{"formula": "AlHf4S8", "sg": "F-43m", "xc": "r2SCAN meta-GGA", "reflectance (450 nm) [%]": 25, "reflectance (550 nm) [%]": 16, "reflectance (633 nm) [%]": 12, "reflectance (650 nm) [%]": 12}
{"formula": "SrLaCoO4", "sg": "Cmcm", "xc": "r2SCAN+U", "quadrupole coupling size (La) [MHz]": 39.2, "highest NQR line (La) [MHz]": 8.35, "field gradient Vzz (Co) [×10²¹ V/m²]": -0.94, "field gradient's asymmetry (Co)": 0.18, "quadrupole coupling size (Co) [MHz]": 9.52, "highest NQR line (Co) [MHz]": 2.03}